Simulation summary

With ωB97M-V//ωB97X-D3(BJ), we obtain for the exchange reaction IrF6(g) + SiH2I2(g) → IrF5I(g) + SiH2FI(g) an Eckart κ(T) for the highest transition state at T = 100 °C of 1, an Eckart κ(T) for the highest transition state at T = 200 °C of 1, an Eckart κ(T) for the highest transition state at T = 300 °C of 1 and an Eckart κ(T) for the highest transition state at T = 400 °C of 1.
With ωB97M-V//ωB97X-D3(BJ), we obtain for the gas-phase oxidative addition CoCp(CO) + H2O → CoHCp(OH)(CO) a κ_Eck at 100 °C for the highest TS along the path on the singlet PES of 2.3, a κ_Eck at 200 °C for the highest TS along the path on the singlet PES of 1.7, a κ_Eck at 300 °C for the highest TS along the path on the singlet PES of 1.4 and a κ_Eck at 400 °C for the highest TS along the path on the singlet PES of 1.3.